DFT results

We ran MACE-MPA-0+D3(BJ) (machine-learned potential) on Ga2 In1 N3 (No. 44) and found that its Debye temperature derived from elastic moduli is 491.9 K.